Simulation summary

the reaction Si3H8* → SiH3SiHSiH3* + H* on Ni/Si-terminated NiSi(111) precovered with 1.3 iPr-amd per nm², 1.54 nm² cell, iPr-amd: N,N'-diisopropylacetamidinate by rev-vdW-DF2 (remark: a lower path, on which other bonds change too, may exist) => Si-H distance in the transition state (breaking bond) 2.12 Å, magnitude of the transition state's imaginary frequency (rigid slab) 289 cm-1, net Bader charge on the adsorbate in the transition state -0.18 e, zero-point correction to the forward barrier -0.06 eV
SiH3CH3(ads) → SiH2CH3(ads) + H(ads) on C54 TiSi2(111) (Si termination, C6H6 precoverage 1.7 nm⁻²), lateral cell area: 1.82 nm² by rev-vdW-DF2 => Si-H distance in the transition state (breaking bond) 1.62 Å, magnitude of the transition state's imaginary frequency (rigid slab) 29 cm-1, net Bader charge on the adsorbate in the transition state -0.19 e, zero-point correction to the forward barrier 0.03 eV
dissociation of SiH3* into SiH2* and H* on the Si-terminated HfSi(210) surface (lattice parameters b < c < a) by rev-vdW-DF2 => Si-H distance in the transition state (breaking bond) 1.98 Å, magnitude of the transition state's imaginary frequency (rigid slab) 550 cm-1, net Bader charge on the adsorbate in the transition state -0.71 e, zero-point correction to the forward barrier -0.08 eV
the reaction SiH3Cl* → SiH2Cl* + H* on Si-terminated NiSi2(111) precovered with 15.6 Ni per nm², 1.15 nm² cell by rev-vdW-DF2 => Si-H distance in the transition state (breaking bond) 2.62 Å, magnitude of the transition state's imaginary frequency (rigid slab) 100 cm-1, net Bader charge on the adsorbate in the transition state -0.18 e, zero-point correction to the forward barrier -0.04 eV